DFT results

Q: What does r2SCAN give for MgRh3Ir2 (space group C2/m)?
A: The field gradient Vzz (Ir) is -3.96 ×10²¹ V/m² and the field gradient's asymmetry (Ir) is 0.83.

Q: What does r2SCAN give for IrLa6Ru2 (space group C2/m, monoclinic)?
A: The field gradient Vzz (Ir) is 29.0 ×10²¹ V/m² and the field gradient's asymmetry (Ir) is 0.87.

Q: What does r2SCAN give for Ac2HgO8Os (space group C2/m, monoclinic)?
A: The field gradient Vzz (Os) is 7.43 ×10²¹ V/m², the field gradient's asymmetry (Os) is 0.25, the quadrupole coupling size (Os) is 154 MHz and the highest NQR line (Os) is 78.0 MHz.

Task: estimate the r2SCAN result for Au2La3Pd3 (space group P-62m, hexagonal).
Answer: field gradient Vzz (Au) 29.0 ×10²¹ V/m², field gradient's asymmetry (Au) 0.00, quadrupole coupling size (Au) 383 MHz and highest NQR line (Au) 192 MHz

Task: estimate the r2SCAN result for SrAuZn (space group C2/m).
Answer: field gradient Vzz (Au) 11.4 ×10²¹ V/m² and field gradient's asymmetry (Au) 0.46

Task: estimate the r2SCAN result for Al4HfSc3 (space group Pmma, orthorhombic).
Answer: field gradient Vzz (Hf) 5.98 ×10²¹ V/m², field gradient's asymmetry (Hf) 0.31, quadrupole coupling size (Hf) 487 MHz and highest NQR line (Hf) 103 MHz

Q: What does r2SCAN give for AgMnIrO6 (space group P-31c)?
A: The field gradient Vzz (Ir) is 1.72 ×10²¹ V/m², the field gradient's asymmetry (Ir) is 0.00, the quadrupole coupling size (Ir) is 34.0 MHz and the highest NQR line (Ir) is 17.0 MHz.

Task: estimate the r2SCAN result for B3Ni6Pt (space group P2_1/m, monoclinic).
Answer: field gradient Vzz (Pt) -9.04 ×10²¹ V/m² and field gradient's asymmetry (Pt) 0.49

Q: What does r2SCAN give for Au2Ga2PtSn2 (space group C2/m, monoclinic)?
A: The field gradient Vzz (Pt) is 7.93 ×10²¹ V/m², the field gradient's asymmetry (Pt) is 0.32, the field gradient Vzz (Au) is -9.95 ×10²¹ V/m², the field gradient's asymmetry (Au) is 0.68, the quadrupole coupling size (Au) is 132 MHz and the highest NQR line (Au) is 70.7 MHz.

Task: estimate the r2SCAN result for Au2MgZn4 (space group R-3m, rhombohedral).
Answer: field gradient Vzz (Au) 9.47 ×10²¹ V/m² and field gradient's asymmetry (Au) 0.00

Task: estimate the r2SCAN result for Au2Sn (space group I4/mmm).
Answer: field gradient Vzz (Au) -16.4 ×10²¹ V/m², field gradient's asymmetry (Au) 0.00, quadrupole coupling size (Au) 217 MHz and highest NQR line (Au) 108 MHz

Q: What does r²SCAN+U give for FeGeIrO6 (space group P-31c, trigonal)?
A: The field gradient Vzz (Ir) is 7.14 ×10²¹ V/m², the field gradient's asymmetry (Ir) is 0.00, the quadrupole coupling size (Ir) is 141 MHz and the highest NQR line (Ir) is 70.4 MHz.

Task: estimate the r2SCAN result for PdPt2Sc2Zn (space group Ibam, orthorhombic).
Answer: field gradient Vzz (Pt) -10.9 ×10²¹ V/m² and field gradient's asymmetry (Pt) 0.66

Task: estimate the r2SCAN result for IrMnNi14 (space group Amm2, orthorhombic).
Answer: field gradient Vzz (Ir) 1.55 ×10²¹ V/m² and field gradient's asymmetry (Ir) 0.30

Q: What does r2SCAN give for Ir2TaW (space group P4/mmm, tetragonal)?
A: The field gradient Vzz (Ta) is 3.38 ×10²¹ V/m², the quadrupole coupling size (Ta) is 259 MHz, the highest NQR line (Ta) is 55.5 MHz and the field gradient Vzz (W) is 5.42 ×10²¹ V/m².

Task: estimate the r2SCAN result for Ga3PtSc4 (space group P4/mmm, tetragonal).
Answer: field gradient Vzz (Pt) -7.08 ×10²¹ V/m² and field gradient's asymmetry (Pt) 0.00

Q: What does r2SCAN give for AuSnV2 (space group I4/mmm, tetragonal)?
A: The field gradient Vzz (Au) is -23.0 ×10²¹ V/m² and the field gradient's asymmetry (Au) is 0.00.

Task: estimate the r2SCAN result for CsHg2 (space group Imma, orthorhombic).
Answer: field gradient Vzz (Hg) 9.32 ×10²¹ V/m² and field gradient's asymmetry (Hg) 0.85

Task: estimate the r2SCAN result for AuGa2PtSr (space group P4/nmm, tetragonal).
Answer: field gradient Vzz (Au) 11.2 ×10²¹ V/m², field gradient's asymmetry (Au) 0.00, quadrupole coupling size (Au) 149 MHz and highest NQR line (Au) 74.4 MHz

Task: estimate the r2SCAN result for AuPd8Sr3 (space group R-3m, rhombohedral).
Answer: field gradient Vzz (Au) -33.9 ×10²¹ V/m², field gradient's asymmetry (Au) 0.00, quadrupole coupling size (Au) 449 MHz and highest NQR line (Au) 224 MHz

Task: estimate the r2SCAN result for CaPt4B (space group P6/mmm).
Answer: field gradient Vzz (B) -0.35 ×10²¹ V/m², quadrupole coupling size (B) 0.342 MHz and highest NQR line (B) 0.171 MHz

Q: What does r2SCAN give for NPdY3 (space group Cmcm, orthorhombic)?
A: The field gradient Vzz (N) is 0.63 ×10²¹ V/m², the field gradient's asymmetry (N) is 0.60, the quadrupole coupling size (N) is 0.311 MHz and the highest NQR line (N) is 0.281 MHz.

Q: What does r2SCAN give for CoIrNiV (space group Pmmm, orthorhombic)?
A: The field gradient Vzz (Ir) is -8.40 ×10²¹ V/m², the field gradient's asymmetry (Ir) is 0.09, the quadrupole coupling size (Ir) is 166 MHz and the highest NQR line (Ir) is 83.0 MHz.

Q: What does r2SCAN give for Pt2Sc2Zr (space group P4/mbm, tetragonal)?
A: The field gradient Vzz (Pt) is -17.5 ×10²¹ V/m² and the field gradient's asymmetry (Pt) is 0.31.